Calculated properties

amorphous phase of InGaZnO4 (3 K/ps quench), O atom (bonded to 1 In, 1 Ga and 1 Zn; 3.24 Å from the defect) at an O vacancy (charge +2; the missing O was bonded to 1 In, 2 Ga and 1 Zn; nearest metals In at 2.2 Å, Zn at 2.4 Å, Ga at 2.5 Å, Ga at 2.8 Å and In at 3.1 Å) | HSE06 on r2SCAN geometries (remark: such values missed their lab check; a learned potential made the glass) | ¹⁷O quadrupolar coupling constant C_Q: 5.76 MHz